optB88-vdW//rev-vdW-DF2 run on dissociation of adsorbed CNC(CH3)NC into adsorbed CNC(CH2)NC and H on Ru(0001) (remark: the same calculation in rev-vdW-DF2 missed its lab check) finished: E_TS − E_IS, with the adsorbed reactant as initial state = 1.04 eV
r²SCAN+rVV10 run on amorphous SiO2 surface with an OH density of 4.1 nm⁻², reaction O-[C4H12NSi]* + HfCp(OMe)3 → O-Hf(C5H5)(OMe)2* + [C4H12NSi]OMe (HfCp(OMe)3 = (cyclopentadienyl)trimethoxohafnium) at a full inhibitor layer of bis(dimethylamino)dimethylsilane (bound by SiMe2(NMe2)2 + H* → SiC4H12N* + C2H7N; 2.1 per nm²), less one molecule per cell,, cell footprint 1.45 nm² (remark: not checked against measurements; from a constrained structure, not a true saddle; one patch of a glass that a learned potential made; the reference layer relaxed to a lower form; the slab has a lower form) finished: ΔE_TS (vs. separated reactants) = 0.59 eV, activation energy E_a referenced to the adsorbed state = 1.48 eV
r2SCAN run on amorphous In-Ga-Zn oxide (In:Ga:Zn = 1:1:2), O atom (bonded to 2 In and 2 Zn; 2.66 Å from the defect) at an O vacancy holding two H (charge +2; as one H on metal and a hydroxyl; the missing O was bonded to 3 In and 1 Zn; nearest metals Zn at 1.9 Å, In at 2.0 Å, In at 2.3 Å, In at 2.9 Å and Zn at 3.7 Å) (remark: not checked against measurements; a learned potential made the glass; without the cell's charged background, about 0.2 eV higher per unit of positive charge; with the core hole its sign may differ) finished: O 1s binding energy shift without final-state effects, relative to the O average in the defect-free film = 0.82 eV, defect-induced initial-state shift in the O 1s binding energy of the same atom = 0.58 eV
harmonic transition-state theory on rev-vdW-DF2 run on TiI4* + SiCl3* → TiI3* + SiCl3I* step on the (111) surface of C54-phase TiSi2 with Si termination (remark: this method missed its lab check on barriers; close to its periodic image, so may depend on the cell's size; only an estimate, as no saddle converged; further bonds break past the saddle) finished: log10 of the forward rate constant in site⁻¹ s⁻¹ at 200 °C and unit coverages = 6.0, log10 of the forward rate constant in site⁻¹ s⁻¹ at 300 °C and unit coverages = 7.1, log10 of the forward rate constant in site⁻¹ s⁻¹ at 400 °C and unit coverages = 7.8, 300 °C reverse rate constant per site at unit coverages, log10(k/s⁻¹) = 10.8
RPBE on r²SCAN+rVV10 geometries run on lone Sc atom on free-standing graphene with a V3 trivacancy (remark: not checked against measurements; leaving the opening costs more) finished: trans-sheet penetration energy barrier measured from the as-landed position = 0.17 eV
LAK on r²SCAN geometries run on amorphous InGaZnO4, O atom (bonded to 1 Ga and 2 Zn; to 1 In, 1 Ga and 2 Zn without the defect; 3.58 Å from the defect) at interstitial H (charge -1; as H on metal; nearest metals Zn at 1.7 Å, Zn at 1.8 Å, Ga at 3.0 Å, Ga at 3.0 Å and Zn at 3.2 Å) (remark: such values missed their lab check; a learned potential made the glass; usually not the lowest form at this charge; the sign means little, as η is near 1) finished: C_Q(¹⁷O) = -2.31 MHz
HSE06 run on wurtzite AlN (P63mc), Li_Al-Vac_N pair, ground-state configuration in each charge state (remark: not checked against measurements) finished: relaxation volume in charge state +1 with the Fermi level at the valence band maximum = 8.2 Å³, relaxation volume of the defect with charge +1, electron chemical potential at the CBM = 15.2 Å³, slope of defect formation energy vs. (001) biaxial tensile strain, charge state +1, Fermi level at VBM = -111 meV/%, strain sensitivity of the defect formation energy under [100] uniaxial tensile stress, signed minimum over orientations (q = +1, Fermi level at VBM) = -50 meV/%, upper limit over orientations of the formation energy vs. tensile strain slope, uniaxial stress along [100], charge +1, Fermi energy at the valence band edge = -34 meV/%
CCSD(T)//ωB97X-D3(BJ) run on gaseous EtPO3H2, name: ethylphosphonic acid finished: vertical IE = 10.99 eV
r²SCAN+rVV10 run on polar orthorhombic (Pca21) HfO2 with Dy on 18.8% of the cation sites and compensating vacancies on 4.69% of the O sites, zero pressure, one Hf26Dy6O61 SQS (remark: not checked against measurements; the polar phase is strongly distorted; 4f levels left out) finished: calculated E_g (counting any defect levels) = 4.36 eV
LC-ωPBE-D3(BJ)/SMD//B3LYP-D4 with no outer waters run on aqueous conversion of [Au(C2H5NO2)(OH)(H2O)2]²⁺ (square planar, singlet, ligand bound by 1 amine N, protonated at carboxyl O) to [Au(C2H4NO2)(H2O)2]²⁺ (square planar, singlet, ligand bound by 1 amine N and 1 carboxyl O), balanced by liquid water; ligand, in any protonation state: glycinate (remark: not checked against measurements) finished: ΔG° at 25 °C = -15.9 kJ mol⁻¹
PBEsol run on LaCu2 (P6/mmm), DFT-r2SCAN optimised crystal structure finished: areal ballistic conductance for transport normal to the (0001) plane = 0.496 ×10¹⁵ S/m², areal ballistic conductance for transport normal to the (10-10) plane = 0.697 ×10¹⁵ S/m², areal ballistic conductance for transport normal to the (11-20) plane = 0.722 ×10¹⁵ S/m², areal ballistic conductance for transport normal to the (10-11) plane = 0.645 ×10¹⁵ S/m²
PBEsol ΔSCF on HSE06 geometries run on Al-doped HfO2/SiO2 bilayer on the Si(001) substrate, Si atom (bonded to 4 O at 1.60 to 1.63 Å; 2.4 Å into the amorphous SiO2 from the SiO2/HfO2 interface nearest the channel's upper face) in a stack (remark: atoms' shifts narrowly missed their lab check; one small model of the interface; the frozen core made Si's shifts 12% too large in test molecules; includes this model's interface dipole) finished: silicon 2p binding energy minus its average over the interior of the Si layer = 3.25 eV, initial-state Si 2p CLS (vs. Si interior average) = 1.10 eV, electronic relaxation contribution to the Si 2p BE shift from the average over interior atoms of the silicon layer = 2.15 eV
HSE06 run on bixbyite In2O3, Mn_In, charge 0, spin 2, on the In site with 6 O at a mean 2.19 Å, about C2 symmetry, nucleus: In with 6 O at 2.13 to 2.28 Å, 3.77 Å from the atom with the most spin, mean of 2 alike (remark: the isotropic part lacks core polarization) finished: ¹¹⁵In isotropic hyperfine constant = 10.0 MHz, axial hyperfine parameter b for indium-115 (with A∥ = a + 2b) = 0.60 MHz
scalar-relativistic r²SCAN run on single gas-phase pair of neutral Ne and In atoms, lowest state found, classical two-body scattering using the repulsive portion of V(R), COM collision energy (remark: not checked against measurements) finished: momentum-transfer cross section at 100 eV = 3.46 Å², momentum-transfer cross section at 300 eV = 2.03 Å², momentum-transfer cross section at 1000 eV = 0.993 Å², momentum-transfer cross section at 3000 eV = 0.466 Å²
RPBE on rescaled rev-vdW-DF2 geometries run on single Ga-for-W substitution 3.1 Å under the terminating Si plane of tetragonal WSi2(112) (remark: the same calculation in rev-vdW-DF2 missed its lab check on pure metals) finished: formation energy of substitutional Ga at the W site relative to GaH3(g) − 3/2 H2(g) and W(s) = 1.56 eV, seg. energy (ref. like site at depth 5.1 Å, negative favors this site) = -0.43 eV
r²SCAN ΔSCF on r²SCAN+rVV10 geometries run on β-Si3N4(0001) with 6.0 NH2 and 6.0 NH per nm², O atom (in C12H27HfO3; bonded to C and Hf; accepting an H bond from N; one of 3 alike) of the adsorbed product of the step N-H* + Hf(OtBu)4 → N-Hf(OtBu)3* + tBuOH, coverage 0.67 per nm² (remark: its lab check passed, but had no case like this; the product may have lower forms) finished: O 1s XPS peak position on a binding-energy scale zeroed at the adsorbate-free surface's vacuum level and calibrated with one measured line = 534.92 eV
LAK on r²SCAN geometries run on amorphous Ga-Zn mixed oxide with a molar Ga-to-Zn ratio of 5:1, Zn atom (neighbours O at 1.90, 1.96, 1.98 and 2.06 Å; nearest metal Zn at 3.00 Å; 2.45 Å from the defect) at an O vacancy holding two H (charge +1; as unbonded H and H on metal; the missing O was bonded to 3 Ga; nearest metals Ga at 1.7 Å, Ga at 2.1 Å, Ga at 2.5 Å, Ga at 3.0 Å and Ga at 3.4 Å) (remark: a learned potential made the glass; this form is never the stable one in HSE06) finished: integrated s spin density within the atom's PAW sphere = -0.004 electrons, p-projected spin density integrated over the atomic PAW sphere = -0.003 electrons, on-site d spin population (PAW sphere) = 0.005 electrons
HISS run on F interstitial in amorphous In-Ga-O (In:Ga = 1:5), site occupied as fluoride at defect charge -1, F shared by two Ga cations 1.87 and 2.16 Å away, electron chemical potential at the CBM, ½F2 reference state (remark: a learned potential made the glass; not checked against measurements; one site in one model) finished: formation energy of the defect in the -1 charge state = -3.78 eV
CCSD(T)//ωB97X-D3(BJ) run on gas-phase electron-impact dissociative ionization Si(GeH3)F3 + e⁻ → F⁺ + Si(GeH3)F2 + 2e⁻ (remark: not checked against measurements) finished: 0 K thermochemical limit for the reaction = 24.21 eV
r²SCAN-D4//ωB97X-D3(BJ) run on the reactant complex of the gas-phase abstraction IrCl(CO)3 + H → Ir(CO)3 + HCl, doublet (remark: not checked against measurements; strong spin-orbit coupling is left out) finished: H(298 K) − ΣH(free reactants, 298 K) = -163.7 kJ mol⁻¹
PBEsol run on pseudomorphic Cu on monolayer h-BN (remark: the same calculation in r2SCAN+rVV10 missed its lab check on wetting) finished: film growth energy per atom for ML 1 with unstrained bulk metal as the reference (negative sign = wetting) = 0.94 eV, energy change per atom on transferring metal from its unstrained bulk to monolayer 2 = 0.14 eV, energy change per atom on transferring metal from its unstrained bulk to monolayer 3 = -0.02 eV, energy per unit area to cover the bare substrate with one monolayer taken from the bulk metal = 2.79 J m-2, cohesive energy per atom of the first monolayer on the substrate, including film–substrate bonding, vs. free atoms (positive = bound) = 3.13 eV
PBE0-D3(BJ)//ωB97X-D3(BJ) run on the gas-phase dissociative electron attachment e⁻ + CHFBr → CHBr⁻ + F (remark: not checked against measurements) finished: 0 K thermochemical limit for the reaction = 3.45 eV
B2GP-PLYP-D3(BJ)//ωB97X-D3(BJ) run on the gas-phase dissociative ionization e⁻ + ScMe2(OH) → ScMe(OH) + CH3⁺ + 2 e⁻ (remark: not checked against measurements) finished: 0 K thermochemical limit for the reaction = 12.67 eV
optB88-vdW//rev-vdW-DF2 run on reaction Mo(acac)* → Mo* + acac* on Mo(111), acac: acetylacetonate (remark: this method puts whole depositions too far uphill) finished: reaction energy for separately adsorbed reactants and products = -0.13 eV
transition-state theory on optB88-vdW//r²SCAN+rVV10 (no better than guessing on published processes) run on pristine Ru(0001) compared to a-HfO2 with a surface OH density of 6.7 per nm², initial uptake of tetrakis(dimethylamido)hafnium after the inhibitor 1,2,4-triazole (100 Pa; a full layer wherever it stays), precursor partial pressure 10 Pa (remark: r2SCAN+rVV10 missed its lab check on sticking probabilities; first steps on ideal surfaces, not a film's selectivity; one patch of a glass that a learned potential made; this approach missed its lab check on selectivity; uptake on Ru(0001) may be too high) finished: log10 of the ratio of the uptake rate on Ru(0001) to that on HfO2 at 150 °C = -4.6
HSE06 run on GeAsSe (Pnna), F on Se's site finished: nearest-neighbor F-Ge distance (charge state +1) = 1.92 Å, off-centre displacement of the F atom at charge +1 = 0.82 Å, nearest-neighbor F-Ge distance (charge state 0) = 1.82 Å, off-centre displacement of the F atom at charge 0 = 0.80 Å, nearest-neighbor F-Ge distance (charge state -1) = 1.85 Å, off-centre displacement of the F atom at charge -1 = 1.07 Å
RPBE run on HCl on clean Ni(111), associative (non-dissociative) adsorption at 1.20 nm⁻² (remark: the same calculation in r2SCAN+rVV10 missed its lab check; at best metastable, as a reacted form is lower in r2SCAN+rVV10) finished: adsorbate binding energy E_b (more negative = stronger binding) = -0.03 eV
transition-state theory on optB88-vdW//r²SCAN+rVV10 run on clean Cu(111) surface, bis(ethylcyclopentadienyl)ruthenium adsorbed on a full inhibitor layer of pivalic acid (bound by tBuCOOH → C5H9O2* + ½ H2; 3.4 per nm²), cell footprint 1.48 nm² (remark: not checked against measurements; with estimated vibrations) finished: log10 k_des (k_des in s⁻¹) for desorption of the intact molecule at 150 °C = 10.9, log10 k_des (k_des in s⁻¹) for desorption of the intact molecule at 250 °C = 12.4
PBEsol run on scandium-doped wurtzite AlN (16.7% of cation sites) with dopants only in alternate basal planes, no external stress, supercell composition Al40Sc8N48 finished: static k value perpendicular to the c-axis at fixed strain = 9.22, κ_33 (static, fixed strain) = 11.23
DD-RSH-CAM run on ordered Sc0.125Al0.875N (Cm), Mo_i, ordered phase of the alloy (remark: a lower state may be missing; less sure for a partly filled d or f shell; this method missed its lab check) finished: (2+/3+) triple donor level above the valence band = 2.51 eV, (2+/3+) triple donor level below the conduction band = 3.50 eV, (+/2+) double donor level above the valence band = 3.31 eV, (+/2+) double donor level below the conduction band = 2.70 eV, (0/+) donor level above the valence band = 4.72 eV, donor ionization energy (0/+) = 1.29 eV
rev-vdW-DF2//r²SCAN+rVV10 run on native oxide of Co metal (wurtzite CoO(0001) model, 5.7 bridging OH groups per nm²), reaction [C5H7O2]* + Ru(EtCp)2 → EtCp* + [C5H7O2]Ru(EtCp)* (Ru(EtCp)2 = bis(ethylcyclopentadienyl)ruthenium) at a full inhibitor layer of acetylacetone (enol) (bound by Hacac + OH* → C5H7O2* + H2O; 2.8 per nm²), cell footprint 1.40 nm² (remark: not checked against measurements; a structure isn't fully relaxed; from a constrained structure, not a true saddle; this method nearly closes the oxide's gap) finished: ΔE_TS (vs. separated reactants) = 5.28 eV, activation energy E_a referenced to the adsorbed state = 5.97 eV
CCSD(T)//ωB97X-D3(BJ) run on gas-phase dissociative ionization e⁻ + SeMe(NHMe) → Se(NHMe)⁺ + CH3 + 2 e⁻ (remark: not checked against measurements) finished: 0 K thermochemical limit for the reaction = 10.24 eV